First-principles data

| Formula | Symmetry | System | Theory | Remark | Electron effective mass m* [m_e] | lab value |
|---|---|---|---|---|---|---|
| C2H6Br5SeTa | Cmc21 | - | mBEEF | doubtful | 4.18 | - |
| O2S | Aea2 | under 2 GPa | DFT-LDA | - | 1.44 | - |
| BaBiKTe3 | P21/m | lattice parameters set to BaAgBiTe3 values | r2SCAN meta-GGA | - | 0.15 | - |
| C16H12N2O8PtS4 | P-1 | at 8 GPa | TM | - | 0.98 | - |
| AlGa2P3 | Cm | - | GGA-PBEsol | doubtful | 0.28 | - |
| BrIK | Cm | - | r2SCAN meta-GGA | doubtful | 0.65 | - |
| Cl3Si | R-3 | -2.4% biaxial strain in (0001), no Poisson relaxation | r²SCAN+rVV10 | - | 1.57 | - |
| Ga2N4SnZn | Pm | - | HISS | - | 0.20 | - |
| cotunnite HfO2 | - | +3% biaxial strain in (001), no Poisson relaxation | GGA-PBEsol | - | 0.97 | - |
| Br4Cl2Cs2Se | I4/mmm | - | r2SCAN meta-GGA | - | 0.51 | - |
| Ga2Se2Te | I41md | +1.5% biaxial strain in the (001) plane | r²SCAN+D3(BJ) | doubtful | 0.44 | - |
| Ga2O4Zn spinel | - | +1.6% strain along [001], no Poisson relaxation | HSE06 hybrid DFT | - | 0.27 | - |
| As2CdLaLi | P3m1 | under biaxial strain of +1.5% in the (0001) plane | r2SCAN meta-GGA | doubtful | 0.24 | - |
| C5H10CdN4O4S2 | P212121 | under 4 GPa | PBEsol+D3(BJ) | - | 3.07 | - |
| BiFeTe | P21/c | - | TASK | - | 0.84 | - |
| K2NiF4-type Ca2GeO4 | I4/mmm | +0.75% biaxial strain in the (001) plane | revTPSS | - | 0.40 | - |
| CsBe4As3 | P4/mmm | - | GGA-PBEsol | - | 0.35 | - |
| AgPbSeF | P4/nmm | - | vdW-DF3-opt1 | doubtful | 0.33 | - |
| La2MgO6Sn | R-3 | - | WC | - | 0.65 | - |
| 3C-SiC | F-43m | +2% biaxial strain in the (111) plane | GLLB-SC | - | 0.31 | unstrained SiC (zincblende, F-43m): electron mass = 0.31 m_e |
| Yb2O2S | P-3m1 | at 3 GPa | N12-SX | doubtful | 0.64 | - |
| C4H8N10O8 | P-1 | under biaxial strain of +3% in the (001) plane | r2SCAN meta-GGA | doubtful | 6.36 | - |
| Mg6Se5Te | C2/m | - | HSE06 hybrid DFT | doubtful | 0.27 | - |
| HfSSe5Sn2 | P3m1 | - | HSE06 hybrid DFT | - | 0.39 | - |
| Cd2Mg3S2Te3 | Cm | - | GGA-PBEsol | - | 0.16 | - |
| C5H8Te3 | C2/c | - | rVV10 | - | 0.75 | - |
| AlIn2N3 | P3m1 | - | LAK | - | 0.14 | - |
| wurtzite-kesterite Ag2S4SiZn | - | under 3 GPa | GGA-PBEsol | - | 0.20 | - |
| Al2BaO6Zr | P21/c | under 10 GPa | r²SCAN+rVV10 | - | 0.87 | - |
| AlAs5B2Ga2 | P1 | - | r2SCAN meta-GGA | - | 0.33 | - |
| HfZr3O8 | C222 | - | GGA-PBEsol | - | 0.61 | - |
| Sb2Si3S9 | P63/m | - | r²SCAN+D3(BJ) | - | 0.78 | - |